First-principles data

[DFT-PBE] 4H-SiC (P63mc), +2% uniaxial strain along [0001]: mean lateral strain ε_lat = -0.157 %